At the SCAN+rVV10 level, a Sn_{Sb} center (site 3 of 5) in Ga4Al2AsSb5 in P3m1, No. 156 (1/20 substitution) (remark: doubtful: the moment doesn't fit the electron count, so bands are partly filled on this k-mesh) shows a net spin moment of the cell of 0.555 μB and a largest spin moment on one atom of 0.087 μB. According to r2SCAN+D3(BJ), a Te_{Ag} center in AgNCO in P21/m, No. 11 (1/8 substitution) has a net spin moment of the cell of 1 μB and a largest spin moment on one atom of 0.289 μB. At the DFT-PBEsol level, a Nb_{Mg} center in chalcopyrite MgSiAs2 in I-42d, No. 122 (1/16 substitution) shows a net spin moment of the cell of 3 μB and a largest spin moment on one atom of 1.414 μB. At the vdW-DF-C09 level, Ag substituting for Sr (site 2 of 2) in α-SrSiO3 in C2/c (1 in 6) shows a net spin moment of the cell of 1 μB and a largest spin moment on one atom of 0.425 μB. According to N12, a Ge_{Al} center in CuZn2AlS4 in I-42m, No. 121 (1/5 substitution) has a net spin moment of the cell of 0.926 μB and a largest spin moment on one atom of 0.148 μB. At the AM05 level, a neutral Vac_{C} center (site 4 of 4) in M-carbon (C) in C2/m, No. 12 (supercell of 32 atoms) shows a net spin moment of the cell of 2.001 μB and a largest spin moment on one atom of 0.398 μB. At the PBEsol+D3 level, a neutral Vac_{As} center in Ca2MgPAs in Cmc21, No. 36 (supercell of 30 atoms) (remark: doubtful: the moment doesn't fit the electron count, so bands are partly filled on this k-mesh) shows a net spin moment of the cell of 0.652 μB and a largest spin moment on one atom of 0.021 μB. According to TM, a neutral Vac_{F} center (5-fold site) in Cs2MoF5 in P4/mmm, No. 123 (supercell of 32 atoms) has a net spin moment of the cell of 1 μB and a largest spin moment on one atom of 2.901 μB. According to SOGGA, a Co_{Ru} center in YMnRuC2 in I-4m2, No. 119 (1/5 substitution) (remark: doubtful) has a net spin moment of the cell of 3.484 μB. According to SCAN+rVV10, a neutral Vac_{Ga} center (site 1 of 3) in ordered Sc0.25In0.375Ga0.375N in Cm, No. 8 (supercell of 32 atoms) (remark: doubtful: the cell, or its vacuum, may be too small for this result) has a net spin moment of the cell of 0.999 μB and a largest spin moment on one atom of 0.338 μB. At the DFT-PBEsol level, a Co_{Cr} center in L12 CrPd3 (1/8 substitution) (remark: doubtful) shows a net spin moment of the cell of 0.554 μB. According to vdW-DF-cx, a Si_{P} center in Fe2P2O7 in C2/m, No. 12 (1/6 substitution) has a net spin moment of the cell of 25 μB and a largest spin moment on one atom of 3.755 μB. According to rVV10, a Ge_{Bi} center in Sr3Bi2Se6 in R-3m, No. 166 (1/6 substitution) (remark: doubtful: the moment doesn't fit the electron count, so bands are partly filled on this k-mesh) has a net spin moment of the cell of 0.875 μB and a largest spin moment on one atom of 0.125 μB. According to r2SCAN+D3(BJ), a Ca_{Na} center in NaH2I in P21/m, No. 11 (25% Ca substitution) has a net spin moment of the cell of 1 μB and a largest spin moment on one atom of 0.184 μB. According to r2SCAN+rVV10, a Sc_{Hf} center in cubic HfV2O7 in Pa-3, No. 205 (1/4 substitution) has a net spin moment of the cell of 1 μB and a largest spin moment on one atom of 0.078 μB. According to DFT-r2SCAN, Ba substituting for La in LaInO3 in P63/mmc (1 in 6) has a net spin moment of the cell of 1 μB and a largest spin moment on one atom of 0.076 μB. At the r2SCAN+rVV10 level, Hg substituting for Tl (3-fold site) in Tl3NbO4 in Imm2 (1 in 12) shows a net spin moment of the cell of 1 μB and a largest spin moment on one atom of 0.188 μB. At the DFT-PBEsol level, Bi substituting for Zn (site 2 of 3) in Zn3Mo2O9 in P21/m (1 in 6) shows a net spin moment of the cell of 1 μB. At the rMS-RPBEl level, a neutral Vac_{O} center (6-fold site) in Ba6HfO8 in Fm-3m, No. 225 (supercell of 30 atoms) (remark: doubtful: the moment doesn't fit the electron count, so bands are partly filled on this k-mesh) shows a net spin moment of the cell of 0.538 μB and a largest spin moment on one atom of 0.019 μB. At the DFT (LDA) level, Se substituting for Ga (3-fold site) in FeGa3 in P42/mnm (1 in 24) (remark: doubtful: the moment doesn't fit the electron count, so bands are partly filled on this k-mesh) shows a net spin moment of the cell of 0.591 μB and a largest spin moment on one atom of 0.203 μB. At the DFT-PBEsol level, a P_{S} center (next to 2 S) in NaTlS3 in Cm, No. 8 (1/18 substitution) shows a net spin moment of the cell of 1 μB and a largest spin moment on one atom of 0.221 μB. According to r2SCAN+D3(BJ), a neutral Vac_{Y} center in YZnAsO in R-3m, No. 166 (supercell of 32 atoms) (remark: doubtful: the moment doesn't fit the electron count, so bands are partly filled on this k-mesh) has a net spin moment of the cell of 0.625 μB and a largest spin moment on one atom of 0.045 μB. At the TASK level, a Re_{Ge} center (site 1 of 2) in Ge-III (1/48 substitution) shows a net spin moment of the cell of 1 μB and a largest spin moment on one atom of 0.997 μB. At the BEEF-vdW level, an Ag_{Hg} center in Cs2K2HgSb2 in R-3m, No. 166 (1/4 substitution) shows a net spin moment of the cell of 0.999 μB and a largest spin moment on one atom of 0.108 μB.